Computed values

According to harmonic transition-state theory on rev-vdW-DF2, Ta(CH3)F4* → TaF4* + CH3* on Al-terminated Al3Ta(110) (remark: this method missed its lab check on barriers) has a base-10 logarithm of the forward reaction rate constant in s⁻¹ at 200 °C of 9.7, a base-10 logarithm of the forward reaction rate constant in s⁻¹ at 300 °C of 10.2, a base-10 logarithm of the forward reaction rate constant in s⁻¹ at 400 °C of 10.6 and a lg(k_rev/s⁻¹) at 300 °C, site-normalised, unit coverages of 7.7.
At the harmonic transition-state theory on r2SCAN+rVV10//rev-vdW-DF2 level, the reaction CHCCHCCH* → CHCCH* + CHC* on Mo(110) (remark: the same calculation in rev-vdW-DF2 missed its lab check on barriers; the barrier may be too low, as DFT didn't follow the whole path) shows a base-10 logarithm of the forward reaction rate constant in s⁻¹ at 200 °C of 2.7, a base-10 logarithm of the forward reaction rate constant in s⁻¹ at 300 °C of 4.5, a base-10 logarithm of the forward reaction rate constant in s⁻¹ at 400 °C of 5.8 and a lg(k_rev/s⁻¹) at 300 °C, site-normalised, unit coverages of 0.0.
According to harmonic transition-state theory on rev-vdW-DF2, the CH2CHC(C)O* + O* → CHCHC(C)O* + OH* step on the (10-15) surface of Ru (remark: this method missed its lab check on barriers) has a common logarithm of the rate constant of the forward reaction in s⁻¹ per site, at 200 °C and unit coverages of -4.3, a common logarithm of the rate constant of the forward reaction in s⁻¹ per site, at 300 °C and unit coverages of -1.3, a common logarithm of the rate constant of the forward reaction in s⁻¹ per site, at 400 °C and unit coverages of 0.8 and a lg(k_rev/s⁻¹) at 300 °C, site-normalised, unit coverages of 2.0.
At the harmonic transition-state theory on RPBE//rev-vdW-DF2 level, CH3CH(CH3)NC(CH3)NC(CH3)CH3* → CH3CH(CH3)NC(CH3)NC(CH2)CH3* + H* on Cu(111) (remark: the reactant is unbound in this method, so this means little) shows a base-10 logarithm of the forward reaction rate constant in s⁻¹ at 200 °C of 10.7, a base-10 logarithm of the forward reaction rate constant in s⁻¹ at 300 °C of 11.3 and a base-10 logarithm of the forward reaction rate constant in s⁻¹ at 400 °C of 11.8.
At the harmonic transition-state theory on optB88-vdW//rev-vdW-DF2 level, the MoSi2(10-11) surface reaction CH3CCH* → CH2CCH* + H* (hexagonal crystal structure, Si-terminated slab) (remark: the same calculation in rev-vdW-DF2 missed its lab check on barriers) shows a base-10 logarithm of the forward reaction rate constant in s⁻¹ at 200 °C of 6.8, a base-10 logarithm of the forward reaction rate constant in s⁻¹ at 300 °C of 7.9, a base-10 logarithm of the forward reaction rate constant in s⁻¹ at 400 °C of 8.6, a lg(k_rev/s⁻¹) at 300 °C, site-normalised, unit coverages of 6.9 and a base-10 logarithm of the reactive sticking coefficient at 300 °C of 0.0.
At the harmonic transition-state theory on rev-vdW-DF2 level, the reaction Ni(Me-amd)2* → Ni(Me-amd)* + Me-amd* on Ni-terminated δ-Ni2Si(100) (axes b < a < c) precovered with 6.4 CH3 per nm² (1.57 nm² cell, Me-amd: N,N'-dimethylacetamidinate) (remark: this method missed its lab check on clean surfaces' barriers; the surface itself rearranges; the layer rearranges into a higher form than its reference, and a lower one may exist; the barrier may be too high, as the path starts above the reactants' lowest state; the saddle has no imaginary mode on a rigid slab; DFT didn't follow the whole path; the saddle is mainly another motion than the bond's breaking; may be too fast, as any rise to the separated fragments isn't counted) shows a base-10 logarithm of the forward reaction rate constant in s⁻¹ at 200 °C of 4.1, a base-10 logarithm of the forward reaction rate constant in s⁻¹ at 300 °C of 5.5 and a base-10 logarithm of the forward reaction rate constant in s⁻¹ at 400 °C of 6.5.
According to harmonic transition-state theory on rev-vdW-DF2, the reaction Al(CH3CH(CH2)CH3)Br2* → AlBr2* + CH3CH(CH2)CH3* on Al-terminated γ-TiAl(110) (remark: this method missed its lab check on barriers; the saddle has no imaginary mode on a rigid slab) has a base-10 logarithm of the forward reaction rate constant in s⁻¹ at 200 °C of 8.7, a base-10 logarithm of the forward reaction rate constant in s⁻¹ at 300 °C of 9.3, a base-10 logarithm of the forward reaction rate constant in s⁻¹ at 400 °C of 9.7, a lg(k_rev/s⁻¹) at 300 °C, site-normalised, unit coverages of 11.2 and a base-10 logarithm of the reactive sticking coefficient at 300 °C of 0.0.
According to harmonic transition-state theory on optB88-vdW//rev-vdW-DF2, AlH(CH3)2(ads) → Al(CH3)2(ads) + H(ads) on Al-terminated RuAl(100) (remark: the same calculation in rev-vdW-DF2 missed its lab check on barriers) has a base-10 logarithm of the forward reaction rate constant in s⁻¹ at 200 °C of 3.2, a base-10 logarithm of the forward reaction rate constant in s⁻¹ at 300 °C of 5.1, a base-10 logarithm of the forward reaction rate constant in s⁻¹ at 400 °C of 6.4, a lg(k_rev/s⁻¹) at 300 °C, site-normalised, unit coverages of 11.2 and a base-10 logarithm of the reactive sticking coefficient at 300 °C of 0.0.
At the harmonic transition-state theory on r2SCAN+rVV10//rev-vdW-DF2 level, N(CH3)2(a) → CH3NCH2(a) + H(a) on Si-terminated C54-TiSi2(111) with 8.8 atoms/nm² of predeposited Si (1.36 nm² cell) (remark: the same calculation in rev-vdW-DF2 missed its lab check on clean surfaces' barriers) shows a base-10 logarithm of the forward reaction rate constant in s⁻¹ at 200 °C of -2.3, a base-10 logarithm of the forward reaction rate constant in s⁻¹ at 300 °C of 0.2, a base-10 logarithm of the forward reaction rate constant in s⁻¹ at 400 °C of 2.0 and a lg(k_rev/s⁻¹) at 300 °C, site-normalised, unit coverages of 3.5.
According to harmonic transition-state theory on rev-vdW-DF2, CH2CH(O)CHC* → CHCH(O)CHC* + H* on Ir(111) (remark: this method missed its lab check on barriers) has a base-10 logarithm of the forward reaction rate constant in s⁻¹ at 200 °C of 6.4, a base-10 logarithm of the forward reaction rate constant in s⁻¹ at 300 °C of 7.6, a base-10 logarithm of the forward reaction rate constant in s⁻¹ at 400 °C of 8.4 and a lg(k_rev/s⁻¹) at 300 °C, site-normalised, unit coverages of 9.5.
At the harmonic transition-state theory on rev-vdW-DF2 level, the reaction Ta(NH2)Cl2* → Ta(NH2)Cl* + Cl* on N-terminated ε-TaN(10-11) (remark: this method missed its lab check on barriers) shows a base-10 logarithm of the forward reaction rate constant in s⁻¹ at 200 °C of 11.1, a base-10 logarithm of the forward reaction rate constant in s⁻¹ at 300 °C of 11.4, a base-10 logarithm of the forward reaction rate constant in s⁻¹ at 400 °C of 11.6 and a lg(k_rev/s⁻¹) at 300 °C, site-normalised, unit coverages of 6.2.
According to harmonic transition-state theory on optB88-vdW//rev-vdW-DF2, Al(N(CH3)2)(acac)* → Al(acac)* + N(CH3)2* on the Al/Sc-terminated Al3Sc(111) surface (acac: acetylacetonate) (remark: the same calculation in rev-vdW-DF2 missed its lab check on barriers) has a base-10 logarithm of the forward reaction rate constant in s⁻¹ at 200 °C of 1.6, a base-10 logarithm of the forward reaction rate constant in s⁻¹ at 300 °C of 3.6, a base-10 logarithm of the forward reaction rate constant in s⁻¹ at 400 °C of 5.0 and a lg(k_rev/s⁻¹) at 300 °C, site-normalised, unit coverages of 7.9.
According to harmonic transition-state theory on rev-vdW-DF2, the reaction AlH2(EtCp)* → AlH2* + (EtCp)* on Al/Ir-terminated IrAl(110) (remark: this method missed its lab check on barriers; a bond is so stretched that an adsorbate may be little more than its pieces; a pose with a barely broken bond is lower; the path may rise further; only an estimate, as no saddle converged) has a base-10 logarithm of the forward reaction rate constant in s⁻¹ at 200 °C of 11.7, a base-10 logarithm of the forward reaction rate constant in s⁻¹ at 300 °C of 11.8 and a base-10 logarithm of the forward reaction rate constant in s⁻¹ at 400 °C of 11.8.
According to harmonic transition-state theory on rev-vdW-DF2, the reaction SiH2F* → SiHF* + H* on Co/Si-terminated CoSi(100) (remark: this method missed its lab check on barriers) has a base-10 logarithm of the forward reaction rate constant in s⁻¹ at 200 °C of 10.6, a base-10 logarithm of the forward reaction rate constant in s⁻¹ at 300 °C of 11.1, a base-10 logarithm of the forward reaction rate constant in s⁻¹ at 400 °C of 11.4 and a lg(k_rev/s⁻¹) at 300 °C, site-normalised, unit coverages of 13.0.
At the harmonic transition-state theory on r2SCAN+rVV10//rev-vdW-DF2 level, the reaction SiH* → H* + Si* on Si-terminated TiSi(210) (axes b < c < a) (remark: the same calculation in rev-vdW-DF2 missed its lab check on barriers) shows a base-10 logarithm of the forward reaction rate constant in s⁻¹ at 200 °C of 10.4, a base-10 logarithm of the forward reaction rate constant in s⁻¹ at 300 °C of 10.9, a base-10 logarithm of the forward reaction rate constant in s⁻¹ at 400 °C of 11.3 and a lg(k_rev/s⁻¹) at 300 °C, site-normalised, unit coverages of 9.6.
At the harmonic transition-state theory on rev-vdW-DF2 level, the reaction CHCHCHCHCH* + O* → CHCHCCHCH* + OH* on Ni(111) (remark: this method missed its lab check on barriers) shows a common logarithm of the rate constant of the forward reaction in s⁻¹ per site, at 200 °C and unit coverages of 2.1, a common logarithm of the rate constant of the forward reaction in s⁻¹ per site, at 300 °C and unit coverages of 4.0, a common logarithm of the rate constant of the forward reaction in s⁻¹ per site, at 400 °C and unit coverages of 5.4 and a lg(k_rev/s⁻¹) at 300 °C, site-normalised, unit coverages of 3.7.
According to harmonic transition-state theory on r2SCAN+rVV10//rev-vdW-DF2, Al(CH3CH(CH2)CH3)3* + TiCl4* → Al(CH3CH(CH2)CH3)3Cl* + TiCl3* on the Al-terminated Al3Ti(110) surface (remark: the same calculation in rev-vdW-DF2 missed its lab check on barriers; may include the slab's own magnetism; the saddle is only one stage's, and another may be higher; DFT didn't follow the whole path) has a common logarithm of the rate constant of the forward reaction in s⁻¹ per site, at 200 °C and unit coverages of -0.9, a common logarithm of the rate constant of the forward reaction in s⁻¹ per site, at 300 °C and unit coverages of 1.7, a common logarithm of the rate constant of the forward reaction in s⁻¹ per site, at 400 °C and unit coverages of 3.5 and a lg(k_rev/s⁻¹) at 300 °C, site-normalised, unit coverages of 2.5.
According to harmonic transition-state theory on rev-vdW-DF2, SiH2(ads) → SiH(ads) + H(ads) on Si-terminated TaSi2(10-12) (remark: this method missed its lab check on barriers) has a base-10 logarithm of the forward reaction rate constant in s⁻¹ at 200 °C of 13.0, a base-10 logarithm of the forward reaction rate constant in s⁻¹ at 300 °C of 13.1, a base-10 logarithm of the forward reaction rate constant in s⁻¹ at 400 °C of 13.1 and a lg(k_rev/s⁻¹) at 300 °C, site-normalised, unit coverages of 11.0.
At the harmonic transition-state theory on optB88-vdW//rev-vdW-DF2 level, decomposition of surface-bound RuI2 to RuI* and I* on Ru/Si-terminated CsCl-type RuSi (110) (remark: the same calculation in rev-vdW-DF2 missed its lab check on barriers) shows a base-10 logarithm of the forward reaction rate constant in s⁻¹ at 200 °C of 6.1, a base-10 logarithm of the forward reaction rate constant in s⁻¹ at 300 °C of 7.2, a base-10 logarithm of the forward reaction rate constant in s⁻¹ at 400 °C of 8.0 and a lg(k_rev/s⁻¹) at 300 °C, site-normalised, unit coverages of 11.0.
According to harmonic transition-state theory on rev-vdW-DF2, the CH2CHCHCHO* + O* → CH2CHCHCO* + OH* step on the (211) surface of Rh (remark: this method missed its lab check on barriers) has a common logarithm of the rate constant of the forward reaction in s⁻¹ per site, at 200 °C and unit coverages of -1.9, a common logarithm of the rate constant of the forward reaction in s⁻¹ per site, at 300 °C and unit coverages of 0.7, a common logarithm of the rate constant of the forward reaction in s⁻¹ per site, at 400 °C and unit coverages of 2.5 and a lg(k_rev/s⁻¹) at 300 °C, site-normalised, unit coverages of 0.8.
According to harmonic transition-state theory on RPBE//rev-vdW-DF2, H2* + Cl* → HCl* + H* on an Co/Si-terminated CoSi2(110) slab has a common logarithm of the rate constant of the forward reaction in s⁻¹ per site, at 200 °C and unit coverages of 1.7, a common logarithm of the rate constant of the forward reaction in s⁻¹ per site, at 300 °C and unit coverages of 3.6, a common logarithm of the rate constant of the forward reaction in s⁻¹ per site, at 400 °C and unit coverages of 5.0 and a lg(k_rev/s⁻¹) at 300 °C, site-normalised, unit coverages of 9.9.
According to harmonic transition-state theory on r2SCAN+rVV10//rev-vdW-DF2, breakdown of CHCN already adsorbed on N/Ti-terminated TiN(100) into CH* and CN* (remark: the same calculation in rev-vdW-DF2 missed its lab check on barriers) has a base-10 logarithm of the forward reaction rate constant in s⁻¹ at 200 °C of -11.9, a base-10 logarithm of the forward reaction rate constant in s⁻¹ at 300 °C of -7.5, a base-10 logarithm of the forward reaction rate constant in s⁻¹ at 400 °C of -4.3 and a lg(k_rev/s⁻¹) at 300 °C, site-normalised, unit coverages of 2.5.
According to harmonic transition-state theory on r2SCAN+rVV10//rev-vdW-DF2, on-surface decomposition Ni(CH3NC(CH3)NCH2)* → Ni* + CH3NC(CH3)NCH2* over Ni/Si-terminated NiSi(111) (remark: the same calculation in rev-vdW-DF2 missed its lab check on barriers; the saddle has no imaginary mode on a rigid slab) has a base-10 logarithm of the forward reaction rate constant in s⁻¹ at 200 °C of 3.0, a base-10 logarithm of the forward reaction rate constant in s⁻¹ at 300 °C of 4.5, a base-10 logarithm of the forward reaction rate constant in s⁻¹ at 400 °C of 5.6 and a lg(k_rev/s⁻¹) at 300 °C, site-normalised, unit coverages of 7.2.
According to harmonic transition-state theory on rev-vdW-DF2, the bond-breaking step that turns adsorbed NH3 into adsorbed NH2 plus hydrogen adatom on Al/Ni-terminated NiAl(110) (remark: this method missed its lab check on barriers) has a base-10 logarithm of the forward reaction rate constant in s⁻¹ at 200 °C of 2.3, a base-10 logarithm of the forward reaction rate constant in s⁻¹ at 300 °C of 4.0, a base-10 logarithm of the forward reaction rate constant in s⁻¹ at 400 °C of 5.2, a lg(k_rev/s⁻¹) at 300 °C, site-normalised, unit coverages of 5.0 and a base-10 logarithm of the reactive sticking coefficient at 300 °C of -4.1.